{"compound": "tetragonal LaY₂Sn", "space_group": "P4/mmm", "method": "PBEsol", "D(E) averaged from about 0.2 eV below to about 0.2 eV above E_F [states/eV per atom]": 1.198, "directionally averaged bare plasma frequency [eV]": 3.799, "ħω_p,ab [eV]": 4.265, "ω_p ∥ c [eV]": 2.629, "(ρλ)_avg over directions [10⁻¹⁶ Ω m²]": 13.38, "basal-plane resistivity scaling figure of merit (ρ_0λ) [10⁻¹⁶ Ω m²]": 11.17}
{"compound": "orthorhombic Nb₂PdSi₂", "space_group": "Immm", "system": "uniaxially strained by +1.5% along [100], zero transverse strain", "method": "r²SCAN-L", "D(E) averaged from about 0.2 eV below to about 0.2 eV above E_F [states/eV per atom]": 0.339, "ΔE vs. the undeformed cell [meV atom⁻¹]": 3.104, "uniaxial stress (tension positive) [GPa]": 4.440}
{"compound": "hexagonal BaNi", "space_group": "P6₃/mmc", "method": "HSE06", "D(E) averaged from about 0.2 eV below to about 0.2 eV above E_F [states/eV per atom]": 0.316}
{"compound": "HfMo2SiC4", "space_group": "P3m1", "method": "optB86b-vdW", "D(E) averaged from about 0.2 eV below to about 0.2 eV above E_F [states/eV per atom]": 0.380}
{"compound": "tetragonal AgCuSn₄", "space_group": "P4/mmm", "method": "r²SCAN+D3(BJ)", "D(E) averaged from about 0.2 eV below to about 0.2 eV above E_F [states/eV per atom]": 0.438}
{"compound": "tetragonal Y₄Au₃Zn", "space_group": "P4/mmm", "method": "r²SCAN", "D(E) averaged from about 0.2 eV below to about 0.2 eV above E_F [states/eV per atom]": 0.547}
{"compound": "rhombohedral La₂Rh₃Pt", "space_group": "R3̄m", "method": "HISS+SOC", "D(E) averaged from about 0.2 eV below to about 0.2 eV above E_F [states/eV per atom]": 0.456}
{"compound": "cubic Re₂CoGa", "space_group": "F4̄3m", "method": "LDA", "D(E) averaged from about 0.2 eV below to about 0.2 eV above E_F [states/eV per atom]": 0.605, "mean Fermi velocity ⟨v_F⟩ [10⁵ m/s]": 2.771, "spin polarization near the Fermi level [%]": -1.45, "maximum atom-resolved spin moment [μ_B]": 1.254}
{"compound": "tetragonal Ni₂AuCd", "space_group": "P4/mmm", "system": "[100] axis strained uniaxially by +0.5%", "method": "BEEF-vdW", "D(E) averaged from about 0.2 eV below to about 0.2 eV above E_F [states/eV per atom]": 0.915, "mean Fermi velocity ⟨v_F⟩ [10⁵ m/s]": 2.908, "ΔE vs. the undeformed cell [meV atom⁻¹]": -0.027, "uniaxial stress (tension positive) [GPa]": 0.252}
{"compound": "rhombohedral MoZn₃Ga₃", "space_group": "R3̄m", "method": "HSEsol", "D(E) averaged from about 0.2 eV below to about 0.2 eV above E_F [states/eV per atom]": 0.333}
{"compound": "trigonal Nb₂TiSiC₄", "space_group": "P3m1", "system": "[112̄0] axis strained uniaxially by +2.4%", "method": "r²SCAN", "D(E) averaged from about 0.2 eV below to about 0.2 eV above E_F [states/eV per atom]": 0.381, "ΔE vs. the undeformed cell [meV atom⁻¹]": 3.268, "uniaxial stress (tension positive) [GPa]": 3.222}
{"compound": "rhombohedral W₂TiSi₂C₅", "space_group": "R3m", "method": "HSE06", "D(E) averaged from about 0.2 eV below to about 0.2 eV above E_F [states/eV per atom]": 0.264}
{"compound": "orthorhombic AlFeO₃", "space_group": "Amm2", "method": "optB88-vdW", "remark": "not the ground state", "D(E) averaged from about 0.2 eV below to about 0.2 eV above E_F [states/eV per atom]": 0.485, "spin polarization near the Fermi level [%]": -66.84, "maximum atom-resolved spin moment [μ_B]": 2.867}
{"compound": "rhombohedral LiHgN", "space_group": "R3m", "system": "in the unit cell of LiCdN", "method": "r²SCAN", "D(E) averaged from about 0.2 eV below to about 0.2 eV above E_F [states/eV per atom]": 0.209}
{"compound": "trigonal V₄As₂CN", "space_group": "P3̄m1", "system": "in the unit cell of V₄Au₂CN", "method": "r²SCAN+SOC", "D(E) averaged from about 0.2 eV below to about 0.2 eV above E_F [states/eV per atom]": 1.014}
{"compound": "cubic Hf₂MoFe", "space_group": "Fm3̄m", "method": "PBEsol", "D(E) averaged from about 0.2 eV below to about 0.2 eV above E_F [states/eV per atom]": 1.168, "shear modulus (VRH average) [GPa]": 65.26, "aggregate Young's modulus Y (VRH) [GPa]": 174.4, "second-order elastic constant C11 [GPa]": 292.9, "second-order elastic constant C12 [GPa]": 119.4, "second-order elastic constant C44 [GPa]": 53.87}
{"compound": "tetragonal PdCuGa₂", "space_group": "P4/mmm", "method": "optB88-vdW", "D(E) averaged from about 0.2 eV below to about 0.2 eV above E_F [states/eV per atom]": 0.251, "mean Fermi velocity ⟨v_F⟩ [10⁵ m/s]": 9.997}
{"compound": "cubic TiAgCu₄", "space_group": "F4̄3m", "method": "r²SCAN+SOC", "D(E) averaged from about 0.2 eV below to about 0.2 eV above E_F [states/eV per atom]": 0.656}
{"compound": "AlB2-type tantalum diboride", "system": "uniaxially strained by -3% along [112̄0], zero transverse strain", "method": "r²SCAN", "D(E) averaged from about 0.2 eV below to about 0.2 eV above E_F [states/eV per atom]": 0.320, "mean Fermi velocity ⟨v_F⟩ [10⁵ m/s]": 9.164, "ΔE vs. the undeformed cell [meV atom⁻¹]": 17.81, "uniaxial stress (tension positive) [GPa]": -21.88}
{"compound": "monoclinic ZrTaTi₂Si₄", "space_group": "Pm", "method": "HISS", "D(E) averaged from about 0.2 eV below to about 0.2 eV above E_F [states/eV per atom]": 0.360}
{"compound": "tetragonal AgTi₄", "space_group": "I4/mmm", "method": "WC", "D(E) averaged from about 0.2 eV below to about 0.2 eV above E_F [states/eV per atom]": 1.320}
{"compound": "hexagonal LuAuGe", "space_group": "P6₃mc", "system": "uniaxially strained by +2% along [11̄00], zero transverse strain", "method": "LDA", "D(E) averaged from about 0.2 eV below to about 0.2 eV above E_F [states/eV per atom]": 0.196}
{"compound": "PdZnSb2", "space_group": "P-3m1", "method": "LDA", "D(E) averaged from about 0.2 eV below to about 0.2 eV above E_F [states/eV per atom]": 0.391, "mean Fermi velocity ⟨v_F⟩ [10⁵ m/s]": 6.722}
{"compound": "triclinic CdZnPb₂SbP₃", "space_group": "P1", "system": "8 GPa", "method": "PBEsol", "D(E) averaged from about 0.2 eV below to about 0.2 eV above E_F [states/eV per atom]": 0.047}
{"compound": "hexagonal Mn₃Ge", "space_group": "P6₃/mmc", "method": "r²SCAN-L", "D(E) averaged from about 0.2 eV below to about 0.2 eV above E_F [states/eV per atom]": 0.704, "spin polarization near the Fermi level [%]": -10.76, "maximum atom-resolved spin moment [μ_B]": 1.744, "measured": "ordered moment 2 μB (hexagonal, for Mn, neutron diffraction)"}
{"compound": "Cu2AgAlS4", "space_group": "I-42m", "method": "r²SCAN", "D(E) averaged from about 0.2 eV below to about 0.2 eV above E_F [states/eV per atom]": 0.760}
{"compound": "tetragonal CaAg₃Ga", "space_group": "I4mm", "method": "MS1", "D(E) averaged from about 0.2 eV below to about 0.2 eV above E_F [states/eV per atom]": 0.391}
{"compound": "tetragonal Cr₂IrAu₅", "space_group": "I4/mmm", "method": "PBEsol+SOC", "D(E) averaged from about 0.2 eV below to about 0.2 eV above E_F [states/eV per atom]": 0.663, "maximum atom-resolved spin moment [μ_B]": 3.445, "maximum magnitude of the site-projected orbital moment [μ_B]": 0.164}
{"compound": "cubic InRhPdZn", "space_group": "F4̄3m", "system": "in the unit cell of CdRhPdZn", "method": "SCAN+rVV10", "D(E) averaged from about 0.2 eV below to about 0.2 eV above E_F [states/eV per atom]": 0.459, "mean Fermi velocity ⟨v_F⟩ [10⁵ m/s]": 5.590}
{"compound": "hexagonal TaHfVN₃", "space_group": "P6̄", "method": "HSE06", "D(E) averaged from about 0.2 eV below to about 0.2 eV above E_F [states/eV per atom]": 0.224}
{"compound": "RhNi3", "space_group": "I4/mmm", "method": "r²SCAN", "D(E) averaged from about 0.2 eV below to about 0.2 eV above E_F [states/eV per atom]": 1.043, "mean Fermi velocity ⟨v_F⟩ [10⁵ m/s]": 3.042, "spin polarization near the Fermi level [%]": -66.13, "maximum atom-resolved spin moment [μ_B]": 0.876}
{"compound": "hexagonal Zr₃IrNi₂Zn₃", "space_group": "P6̄2m", "method": "LDA", "D(E) averaged from about 0.2 eV below to about 0.2 eV above E_F [states/eV per atom]": 0.702}